Simulation summary

DFT-r2SCAN run on tetragonal BaMgAg (space group I4/mmm, no. 139), neutral silver vacancy (V_Ag), 30-atom supercell finished: avg. 1NN radial relaxation around the defect (+ outward, − inward) = 0.031 angstrom, maximum change in position of a host atom = 0.130 angstrom
DFT (LDA) run on Hg4TeSO8 (space group P2), sheet, 2 layers (remark: doubtful) finished: E_vac − E_CBM = 6.48 eV
PET-MAD-S 1.6 (machine-learned potential) run on monoclinic ordered BaIn0.5Ga0.5Bi (space group Pm, no. 6) finished: excess enthalpy over a mechanical mixture of P3m1 BaGaBi and P3m1 BaInBi = 3.507 meV per atom
MGGAC run on (11-20)-oriented rhombohedral SrPtAl2 surface (space group R-3m, no. 166), 8.6 Å slab finished: workfunction = 3.67 eV